DFT results

Formula & Symmetry & Case & Theory & E(ε) − E(0) [meV per atom] & Direction-averaged in-plane stress σ$_{ip}$ (positive for tension) [GPa] \\
\hline
laitakarite (Bi$_{4}$Se$_{3}$) & R$\bar{3}$m & +1% biaxial strain in the (10-10) plane & CHGNet 0.3.0+D3(BJ) (machine-learned potential) & -0.205 & -0.200 \\
Pd$_{6}$FeMg & P4/mmm & -1% biaxial strain in the (001) plane & PBEsol & 1.483 & -1.717 \\